Computed values

Hf2SnSe6 in No. 162, two-dimensional (2D) nanosheet, 1L by HSE12 -> calculated E_gap 1.11 eV
Y6SiTe3Se2 in No. 12 by r²SCAN+SOC -> calculated E_gap 0.00 eV
RhPt2Ga2 (10-10) in No. 164, slab thickness = 10.7 Å by HSE12 -> calculated E_gap 0.00 eV
Sr2UCu2S5 (0 1 0) in No. 12, slab thickness = 3.9 Å by DFT-PBEsol -> calculated E_gap 0.31 eV
YNi2Zn (0 0 1) in No. 51, slab thickness = 19.6 Å by DFT-HSE06 -> calculated E_gap 0.00 eV
Mo4GaGeC2 in P-6m2, (11-20) surface, 4.6 Å film by DFT-HSE06 -> calculated E_gap 0.00 eV
CaZnP (0 0 1) in No. 12, slab thickness = 12.5 Å by PBEsol+D3(BJ) -> calculated E_gap 0.85 eV
PdAu3Al (0 0 1) in No. 12, slab thickness = 18.4 Å by DFT-r2SCAN -> calculated E_gap 0.00 eV
NbWMo in No. 12 by DFT-HSE06 -> calculated E_gap 0.00 eV
Sc2Rh4ZnGe in C2/m by DFT-r2SCAN -> calculated E_gap 0.00 eV
PdCo2NiGe2 in P3m1, (11-20) surface, 8.0 Å film by DFT-r2SCAN -> calculated E_gap 0.00 eV
Pb3S2Se in P21/m, (010) surface, 8.4 Å film by DFT-HSE06 -> calculated E_gap 1.97 eV
Au2AgZn4 (10-11) in No. 166, slab thickness = 3.7 Å by DFT-PBEsol -> calculated E_gap 0.00 eV
PdTeO3 in No. 11, two-dimensional (2D) nanosheet, 1L by r²SCAN+rVV10 -> calculated E_gap 1.32 eV
CaIn2Bi2 in No. 194 by DFT-PBEsol -> calculated E_gap 0.00 eV
Lu2SnTe in No. 122 by DFT-PBEsol -> calculated E_gap 0.19 eV